First-principles data

WZ GaN(0001) between (0001)-oriented titanium plates with no voltage across them, 8 cation planes thick, hcp Ti strained to fit the film, single domain, at the interface that the polarization points toward / r2SCAN+rVV10 (remark: not checked against measurements; an electrode reconstructed; an interface reacted; the film reconstructed here) / N(film)–Ti(electrode) contacts per unit interface area 42.4 per nm² / minimum distance between N in the film and Ti in the electrode 1.89 Å / average N–Ti contact length (N in the film, Ti in the electrode) 2.08 Å / Ga(film)–Ti(electrode) contacts per unit interface area 44.0 per nm² / minimum distance between Ga in the film and Ti in the electrode 2.41 Å / average Ga–Ti contact length (Ga in the film, Ti in the electrode) 2.85 Å
shorted parallel-plate capacitor made of (0001)-oriented WZ Al0.67Sc0.33N and (111)-oriented, titanium-terminated TiN electrodes, 8 cation planes thick, ordered alloy with zigzag chains of the rarer cation, rock-salt TiN strained to fit the film, abrupt single-domain model, with 1 N added for each outermost cation at its top interface, polarized away from the top interface, at the interface that the polarization points away from / r2SCAN+rVV10 (remark: not checked against measurements; the electrode is strained by up to 5.6%; an electrode reconstructed) / N(film)–Ti(electrode) contacts per unit interface area 50.6 per nm² / minimum distance between N in the film and Ti in the electrode 1.88 Å / average N–Ti contact length (N in the film, Ti in the electrode) 2.08 Å / Al(film)–Ti(electrode) contacts per unit interface area 7.2 per nm² / minimum distance between Al in the film and Ti in the electrode 2.60 Å / average Al–Ti contact length (Al in the film, Ti in the electrode) 2.78 Å